NbAc2LiO6 [P2_1/c], neutral O monovacancy, oxygen-rich environment
functional: DFT (r2SCAN)
E_form: 6.62 eV

Co3Re25B12 [Pm]
functional: DFT (r2SCAN)
net magnetic moment μ: 0.00 μB per atom

ZnHg3BaTe5 [P2_13]
functional: r2SCAN+rVV10
heat of formation: -0.59 eV atom⁻¹

WBS4 [P1]
functional: HSE06+D3
calculated smallest direct band-gap energy E_g,dir: 1.85 eV
calculated band gap with SOC: 1.78 eV
mass density: 4.57 g/cm3
energy relative to competing phases: 31 meV/atom

Ga12RbAs11 [Pm-3n]
functional: r2SCAN+rVV10
net magnetic moment μ: 0.00 μB per atom

TaBiSeS2 [Pma2]
functional: r2SCAN+D4
V/N: 22.1 Å³/atom

Tl3Hf6C4 [P-6m2]
functional: DFT (r2SCAN)
V/N: 16.9 Å³/atom

TlGeS [P-3m1]
functional: vdW-DF3-opt2
V/N: 28.3 Å³/atom